Simulation summary

Calculations on rhombohedral CrCl3 (No. 148) with r2SCAN+U+rVV10 yield a saturation magnetic polarisation Js of 0.39 T. When it is measured, the saturation magnetisation is 0.39 T (BiI3 type).
With r2SCAN meta-GGA, we obtain for ScCo4Pd (F-43m) a saturation magnetic polarisation Js of 1.00 T and a P(EF) of -75 %.
Calculations on Br6 Mg1 Ti1 Tl1 (No. 9) with r2SCAN+U+rVV10 yield a saturation magnetic polarisation Js of 0.041 T.
Calculations on N6 Na3 Np2 V1 (No. 12) with r2SCAN meta-GGA yield a saturation magnetic polarisation Js of 0.30 T.